Simulation summary

formula  space group  case  method  result  measured
Nb1 S4 V1  -  isolated sheet, under an in-plane biaxial strain of +4%  LDA  work function Φ 6.4 eV  -
Al3 B4 N7  Cm  pressure: 6 GPa  r2SCAN+rVV10  mean atomic volume 10 A^3/atom  -
1T-platinum(IV) selenide  -  -  LDA  electronic DOS in a window of about ±0.2 eV centered on the Fermi energy 0.256 states/eV per atom  -
Mo1 Si4 Ti3  Pmmm  -1.5% isotropic strain within the (010) plane  PBEsol  longest Si bond length in the first coordination shell 2.881 angstrom; lattice strain Δd/d_0 of the (010) planes 1.920 %  -
Au1 Cd1 P3  C2/m  -1% isotropic strain within the (010) plane  PBEsol  longest P bond length in the first coordination shell 2.619 angstrom; lattice strain Δd/d_0 of the (010) planes 0.732 %  -
Sc2GaAlO6  P-6m2  +1.6% uniaxial strain along [0001]  SevenNet-l3i5 (machine-learned potential)  strain energy E_s 1.575 meV per atom; tension-positive uniaxial stress 2.904 GPa  -
Bi3SbTe6  R3m  -0.8% biaxial strain in the (0001) plane  r2SCAN+D4  calculated min. direct gap 0.402 eV  -
A15 triniobium aluminide  -  -  RPBE  calculated E_gap 0.0 eV  band gap = 0 eV (a metal, no gap)